Simulation summary

At the LDA level, ordered Ba0.5Sr0.5MgSi (space group No. 99) (-2.4% strain applied along the [100] axis) shows a density of states within about 0.2 eV of the Fermi level of 0.108 states/eV per atom, an energy relative to the unstrained cell of 3.881 meV/atom and a uniaxial stress, positive in tension of -2.023 GPa.